DFT results

surface reaction N₂O* → NO* + N* over Mo(110) in the presence of 2.3 adsorbed acac groups per nm², 1.75 nm² cell, acac: acetylacetonate by RPBE//rev-vdW-DF2 (remark: the layer rearranges into a higher form than its reference, and a lower one may exist; an adsorbed state may be short-lived; it may split as it lands; the layer has a lower arrangement that the search missed; the barrier may be too high, as the path starts above the reactants' lowest state) → activation barrier from the adsorbed reactant 0.67 eV
the reaction Zr(C2H4)Cp2Cl* → ZrCp2Cl* + C2H4* on Al-terminated D023-ZrAl3(110) by RPBE//rev-vdW-DF2 (remark: a lower path, on which other bonds change too, may exist; the barrier may be far too high, as the path may not begin at the reactant's lowest pose) → activation barrier from the adsorbed reactant 0.91 eV
scission of surface-bound CHNC into surface-bound CH and CN on Pt(111) by RPBE//rev-vdW-DF2 → activation barrier from the adsorbed reactant 1.09 eV
the reaction C2H2* → 2 CH* on Ru/Si-terminated CsCl-type RuSi(110) precovered with 14.4 Si per nm², 0.97 nm² cell by optB88-vdW//rev-vdW-DF2 (remark: the same calculation in rev-vdW-DF2 missed its lab check on clean surfaces' barriers; the surface itself rearranges; an adsorbed state may be short-lived; the barrier may be too high, as the path starts above the reactants' lowest state) → activation barrier from the adsorbed reactant 2.00 eV, reverse activation barrier from the separately adsorbed products 3.32 eV